A C atom (bonded to H, 2 C and La; one of 15 alike) of intact adsorbed LaCp3 on silanol-terminated SiO2 (α-cristobalite, (101) face) with 4.9 single ≡Si–OH sites per nm² (adsorbed at a surface density of 0.61 × 10¹⁴ per cm²) was studied in r²SCAN on r²SCAN+rVV10 geometries (remark: less sure, as electrons probably drifted into a level that the hole pulls down), where its Bader charge of C (with the core hole, counting its charge) equals -1.26 e and its adsorbate's gain of Bader electrons with the core hole (which overstates the charge transfer) equals 0.07. Within TASK, an O vacancy with added N near the interface of SiO2 on Si3N4 (0.2 Å into the amorphous Si3N4 from interface 1) (remark: one site in one model; the glass itself may hold the carrier; the same calculation in HSE06 missed its lab check) is found to have a transition level above valence band of amorphous Si3N4 (0/-1) of 0.72 eV. a vacuum-separated HfO2 (-111) slab containing 5 cation layers and constructed from the monoclinic structure (space group P21/c) (4 H2O adsorbed on each surface per 44 Å² cell) was studied in r²SCAN+rVV10 (remark: not checked against measurements; some molecules are loosely bound and turn easily; sensitive to the arrangement of H), where its mean bond length of OH bound to 2 cations (at the face with the lower vacuum level) equals 2.18 Å, its mean Bader charge of OH bound to 2 cations (at the face with the lower vacuum level) equals -0.69 e, its mean Bader charge of H2O bound to no cations (at the face with the lower vacuum level) equals -0.02 e, its mean bond length of H2O bound to 1 cation (at the face with the lower vacuum level) equals 2.33 Å and its mean Bader charge of H2O bound to 1 cation (at the face with the lower vacuum level) equals 0.00 e. Zn(C2H5)2(a) → Zn(C2H5)(a) + C2H5(a) on fluorine-precovered iridium (111) at 11.6 F nm⁻² (1.03 nm² of surface per periodic cell) was studied in RPBE//rev-vdW-DF2 (remark: a reactant or product has no intact minimum; further bonds break past the saddle; it binds differently on the clean surface), where its energy of the transition state less that on the clean surface, both relative to the gas equals -1.26 eV. initially bare NiAl(110), after adsorbing 4.3 H per nm² (0.92 nm² cell) was studied in r²SCAN+rVV10 (remark: this method missed its lab check on level shifts), where its work function equals 4.64 eV and its change in work function from the unmodified surface equals -0.24 eV. Within r²SCAN, an O atom (bonded to 1 In and 2 Ga; 2.96 Å from the defect) at interstitial H (charge -1; as H on metal; nearest metals In at 1.8 Å, In at 1.9 Å, Ga at 3.1 Å, In at 3.2 Å and In at 3.4 Å) in In-Ga-O in the amorphous phase (In:Ga at. ratio 3:1) (remark: not checked against measurements; a learned potential made the glass; usually not the lowest form at this charge; includes a lasting rearrangement of the glass; without the cell's charged background, about 0.2 eV higher per unit of positive charge; with the core hole its sign may differ) is found to have an initial-state O 1s binding-energy shift (relative to its element's mean in the defect-free film) of -0.11 eV and an initial-state O 1s binding-energy shift (relative to the same atom without the defect) of -0.15 eV. Within r²SCAN+rVV10, the reaction Mo(C6H6)2 → C12H11Mo* + H* (by C-H scission) at a full inhibitor layer of bis(dimethylamino)dimethylsilane (bound by SiMe2(NMe2)2 → SiC6H17N2* + ½ H2; 2.0 per nm²), less one molecule per cell, on bare molybdenum(110) (cell footprint 1.54 nm²) (remark: not checked against measurements; a structure isn't fully relaxed; an unconfirmed saddle; its electronic state is in doubt; the inhibitors move aside, over an unknown barrier) is found to have a transition-state energy (relative to the separated reactants) of -2.81 eV and a shift of the transition-state energy by the inhibitor (inhibited less uninhibited surface, each at its best site) of 0.55 eV. Within HSE, Os substituting for Ga (Os(Ga)) in monoclinic indium gallium zinc oxide (space group P2/m, #10) (Ga and Zn ordered in rows, charge +3, spin 1, about Cs symmetry, nucleus: O with 1 Os at 1.80 Å, 1 Ga at 2.10 Å and 1 Zn at 2.19 Å, 1.8 Å from the atom with the most spin, mean of 2 alike) is found to have a principal ¹⁷O hyperfine value (smallest in size) of 5.57 MHz, a principal ¹⁷O hyperfine value (middle in size) of 7.40 MHz, a principal ¹⁷O hyperfine value (largest in size) of -35.5 MHz and a core-polarization part of the isotropic ¹⁷O hyperfine coupling of 9.99 MHz. Ge substituting for N (Ge(N)) in β-trisilicon tetranitride (space group P6_3/m, #176) (nitrogen site having 3 silicon neighbours, mean distance 1.73 Å, excess of spin-up over spin-down worth 1 μB at charge +2 and 0 μB at charge +1) was studied in HSE (remark: one charge is never the lowest (negative U); such values missed their lab check), where its relaxation energy (charge +2, from the geometry of charge +1) equals 0.73 eV, its Huang Rhys factor (charge +2, from the geometry of charge +1) equals 12, its effective phonon energy (charge +2, along the +2/+1 configuration coordinate) equals 52 meV, its relaxation energy (charge +1, from the geometry of charge +2) equals 0.89 eV, its Huang Rhys factor (charge +1, from the geometry of charge +2) equals 13 and its effective phonon energy (charge +1, along the +2/+1 configuration coordinate) equals 61 meV. Within rev-vdW-DF2, solid C3H6F5NOSi (SMILES C[N+]1(C)O[Si-]1(F)(F)C(F)(F)F) (molecular crystal, space group Pnma, Z = 4) (remark: this method missed its lab check on differences between like compounds; melting and decomposition are ignored; the molecule's bonding changes as it leaves the crystal; this functional's sublimation energies depend on the pseudopotentials) is found to have a log10 of the vapor pressure in Pa (-50 °C) of -1.2, a log10 of the vapor pressure in Pa (0 °C) of 1.7, a log10 of the vapor pressure in Pa (25 °C) of 2.8, a log10 of the vapor pressure in Pa (50 °C) of 3.7 and a sublimation temperature at a vapor pressure of 1 Torr of 283 K. Al(Me-amd)(CH3)2 adsorbed on Co(0001) (Me-amd: N,N'-dimethylacetamidinate) was studied in detailed balance with unit sticking on r²SCAN+rVV10//rev-vdW-DF2 (remark: the same calculation in rev-vdW-DF2 missed its lab check on binding energies), where its log10 of the desorption rate constant in s⁻¹ (200 °C) equals 1.3, its log10 of the desorption rate constant in s⁻¹ (300 °C) equals 4.7 and its log10 of the desorption rate constant in s⁻¹ (400 °C) equals 7.0. gaseous Ru(dmae) (name: (2-dimethylaminoethoxo)ruthenium) was studied in ωB97M-V//ωB97X-D3(BJ) (remark: not checked against measurements; not a one-electron transition, so may not be a spectrum's first strong band), where its anion vertical detachment energy equals 0.48 eV. Within r²SCAN, polar orthorhombic HfO2 (space group 29) with cation-site Sc at 12.5% and compensating O vacancies on 3.12% of the O sublattice (single-domain (001) epitaxial film at -2% in-plane biaxial strain, single Hf28Sc4O62 SQS, 1 ∥ long axis, 3 ∥ polarization defined relative to the fluorite phase) (remark: not checked against measurements) is found to have an elastic constant C44 of 85 GPa, an elastic constant C55 of 80 GPa and an elastic constant C66 of 123 GPa. the gas-phase dissociation Si2H5(NiPr2)⁺ → SiH3SiH2NCH(CH3)2 + iPr⁺ (parent molecule: (diisopropylamino)disilane) was studied in ωB97M-V//ωB97X-D3(BJ) (remark: not checked against measurements), where its dissociation energy at 0 K equals 3.17 eV. Within r²SCAN, wurtzite Al0.67Sc0.33N with Ti on 6.25% of the cation sites and compensating vacancies on 2.08% of the cation sites (stress-free, one quasi-random Al28Sc16Ti3N48 cell, single domain) (remark: not checked against measurements) is found to have an elastic constant C11 of 297 GPa, an elastic constant C12 of 155 GPa, an elastic constant C13 of 130 GPa, an elastic constant C33 of 170 GPa and an elastic constant C44 of 112 GPa. Within r²SCAN+rVV10, a top Ga atom (originally bonded to 3 O) carrying 1 HCOO (the surface has 1 H on its O atoms) on Ga2O3(010) (β phase, bare surface) (simulation cell with a 1.37 nm² cross-section parallel to the surface) (remark: the surface is metastable, as it has a lower form) is found to have a Bader charge of the Ga atom of 1.96 e, a total Bader charge of the ligands of -0.67 e, an outward displacement of the Ga atom of 0.30 Å, a length of the Ga atom's shortest bond to the surface of 1.76 Å and a number of the Ga atom's remaining bonds to the surface of 3. Within BEEF-vdW on rescaled rev-vdW-DF2 geometries, Ru substituting for one Co atom at a depth of 2.1 Å in Al/Co-terminated CoAl(110) (remark: the same calculation in rev-vdW-DF2 missed its lab check on pure metals) is found to have a substitution energy (Ru taken from solid Ru, Co returned to ferromagnetic solid Co) of -0.04 eV and a segregation energy (from the like site 4.1 Å deep, negative if this site is favored) of 0.12 eV. Within r²SCAN+rVV10, the reaction Si-CH3 + H2O → Si-OH + CH4 of one molecule with one Si-CH3 bond in porous organosilicate glass (SiCOH) with two methyl groups to three Si (modelled as Si27C18O45H54) (at one 1.84 Å bond picked for a low product, with the attacked Si bonded to 3 O and 1 C, and the leaving C to 3 H and 1 Si at angles of 110°, 111° and 111° to the bond, with the molecule beside it, before it reacts) (remark: the glass is a bond-switching model) is found to have a Bader charge of the attacked Si of 3.15 e, a Bader charge of the leaving C of -0.78 e, a Bader charge of the molecule's O of -1.24 e and a Bader charge of the transferred H of 0.60 e. an isolated pair of neutral Cs and Hg atoms (lowest electronic state found, spin-unrestricted) was studied in scalar-relativistic r²SCAN, where its expectation value of S² (0.4 Å apart) equals 3.76, its expectation value of S² (0.45 Å apart) equals 0.76, its expectation value of S² (0.5 Å apart) equals 0.76, its expectation value of S² (0.6 Å apart) equals 3.76, its expectation value of S² (0.7 Å apart) equals 3.76 and its expectation value of S² (0.8 Å apart) equals 8.76. An ordered monolayer of the phosphonic acid C18H39O3P (R-PO(OH)2 → RPO3* + H2, R = octadecyl) on bare TiN(100) (4.48 molecules per nm², 2 per cell) was studied in r²SCAN+rVV10 on rev-vdW-DF2 geometries (remark: not checked against measurements; includes a rearrangement of the surface), where its reaction energy per molecule (from the uncoated surface and the gas, negative if favourable) equals -4.39 eV. Within r²SCAN+rVV10, 4-layer MoSe2 with AbA BcB CaC AcA stacking (stacking listed bottom to top, anions in uppercase) (remark: not checked against measurements) is found to have a valence band maximum relative to the vacuum above (at Γ) of -5.271 eV, a share of the valence band maximum on layer 1 from the bottom of 5 %, a share of the valence band maximum on layer 2 from the bottom of 32 %, a share of the valence band maximum on layer 3 from the bottom of 49 %, a share of the valence band maximum on layer 4 from the bottom of 14 % and a conduction band minimum relative to the vacuum above (at 0.56 of the way from Γ to K) of -4.150 eV. the TS structure for the gas-phase reaction between WCl5 and Si(OOH)(OSiH3)3 forming W(OOSi(OSiH3)3)Cl4 with loss of HCl (doublet path; second reactant: a molecular model of a hydroperoxide; surface modeled: silica) was studied in ωB97X-D3(BJ), where its W-Cl distance (breaking bond) equals 2.62 Å, its W-Cl Mayer bond order (breaking bond) equals 0.51, its H-O distance (breaking bond) equals 1.36 Å, its H-O Mayer bond order (breaking bond) equals 0.26, its W-O distance (forming bond) equals 2.04 Å and its W-O Mayer bond order (forming bond) equals 0.68. Within transition-state theory on ωB97M-V//r²SCAN+rVV10, the reaction H2(g) + Br* → H* + HBr(g) (exchange with a surface group; the two bonds swap partners) at a surface Ge atom on Ge(001)-2x1:Br (cell cross-section 2.56 nm² parallel to the surface) (remark: not checked against measurements) is found to have a log10 of the rate of crossing the barrier in s⁻¹ (from the gas at 1 Torr, per free site, 300 °C) of -12.5, a log10 of the rate of crossing the barrier in s⁻¹ (from the gas at 1 Torr, per free site, 400 °C) of -10.0 and a log10 of the rate of crossing the barrier in s⁻¹ (from the gas at 1 Torr, per free site, 500 °C) of -8.2. Within HSE, polar orthorhombic (Pca21) Hf0.5Zr0.5O2 with B on 6.25% of the cation sites and compensating vacancies on 1.56% of the O sites (stress-free, one quasi-random Hf15Zr15B2O63 cell, single domain, axis 1 the long one and 3 along the polarization as counted from fluorite) (remark: not checked against measurements) is found to have an elastic constant C44 of 76 GPa, an elastic constant C55 of 28 GPa and an elastic constant C66 of 90 GPa.